Simulation summary

Within r²SCAN, the (0001) UCr6P4 surface (P-6m2, no. 187) (top layer UCr3P, then Cr3P3) is found to have an electron work function of 3.74 eV. Within r²SCAN, the (111) VW2Al surface (Ama2, no. 40) (top layer 2 Al, then 2 W) is found to have an electron work function of 4.39 eV. the (110) CaCo2Ga3 surface (Cmcm, no. 63) (top layer a half-occupied layer of Ga, then a half-occupied layer of Ga and Ca) was studied in r²SCAN, where its electron work function equals 3.59 eV. the (10-10) YScAg2Sn2 surface (P3m1, no. 156) (top layer Sc (out of YSc), then AgSn) was studied in r²SCAN, where its electron work function equals 3.05 eV. Within r²SCAN, the (001) RuIn3 surface (P42/mnm, no. 136) (top layer a half-occupied layer of In, then In) is found to have an electron work function of 4.03 eV. Within r²SCAN, the (10-11) TmFe4B surface (P6/mmm, no. 191) (top layer a half-occupied layer of Tm, then Fe) is found to have an electron work function of 3.66 eV. Within r²SCAN, the (001) ordered SrSn0.5Ge0.5 surface (P21/m, no. 11) (top layer Sr, then Ge) is found to have an electron work function of 2.13 eV. the (010) Ca2Pd2Ge surface (Fdd2, no. 43) (top layer Ge, then Ca) was studied in r²SCAN, where its electron work function equals 3.66 eV. the (110) Cr3Si-type Nb3Al surface (top layer a half-occupied layer of Nb, then Nb and Al) was studied in r²SCAN, where its electron work function equals 4.00 eV. Within r²SCAN, the (001) ScHf2Zr3N6 surface (C2/m, no. 12) (top layer a half-occupied layer of Zr, then 3 N) is found to have an electron work function of 3.82 eV. Within r²SCAN, the (110) surface of Sc5Te2 (Cmcm) (ending in Sc over Sc, Sc and Sc) is found to have an electron work function of 3.17 eV. the (110) La3Pt3Bi4 surface (I-43d, no. 220) (top layer LaPt, then Bi) was studied in r2SCAN+rVV10, where its electron work function equals 3.71 eV.